a slab model of the orthorhombic Pca21 ZrO2 (111) surface (free-standing, 5 cation layers) ([001] polar axis, 1×2 in-plane supercell, 1 extra O²⁻ on the positive surface and 1 missing from the negative surface per 92 Å²) was studied in r2SCAN+rVV10 (remark: not checked against measurements), where its mean cation Bader charge in cation layer 1 (counted from the polarization's positive face) equals 2.64 e, its mean cation Bader charge in cation layer 2 (counted from the polarization's positive face) equals 2.67 e, its mean cation Bader charge in cation layer 3 (counted from the polarization's positive face) equals 2.68 e, its mean cation Bader charge in cation layer 4 (counted from the polarization's positive face) equals 2.68 e and its mean cation Bader charge in cation layer 5 (counted from the polarization's positive face) equals 2.64 e.
a slab model of the orthorhombic Pca21 HfO2 (110) surface (free-standing, 5 cation layers) (c as the polar axis, unpassivated) was studied in r2SCAN+rVV10 (remark: not checked against measurements), where its mean cation Bader charge in cation layer 1 (counted from the face with the higher vacuum level) equals 2.57 e, its mean cation Bader charge in cation layer 2 (counted from the face with the higher vacuum level) equals 2.65 e, its mean cation Bader charge in cation layer 3 (counted from the face with the higher vacuum level) equals 2.66 e, its mean cation Bader charge in cation layer 4 (counted from the face with the higher vacuum level) equals 2.65 e and its mean cation Bader charge in cation layer 5 (counted from the face with the higher vacuum level) equals 2.58 e.
Within r2SCAN+rVV10, a slab model of the orthorhombic Pca21 Hf0.5Zr0.5O2 (101) surface (free-standing, 8 cation layers) (Ps along c, interleaved Hf and Zr atomic layers, H⁺(ads) on the negative surface and OH⁻(ads) on the positive, 2 each per 37 Å² cell) (remark: not checked against measurements; it may have no barrier to the lower form; only metastable) is found to have a mean cation Bader charge in cation layer 1 (counted from the polarization's positive face) of 2.62 e, a mean cation Bader charge in cation layer 2 (counted from the polarization's positive face) of 2.66 e, a mean cation Bader charge in cation layer 3 (counted from the polarization's positive face) of 2.67 e, a mean cation Bader charge in cation layer 4 (counted from the polarization's positive face) of 2.67 e, a mean cation Bader charge in cation layer 5 (counted from the polarization's positive face) of 2.67 e and a mean cation Bader charge in cation layer 6 (counted from the polarization's positive face) of 2.66 e.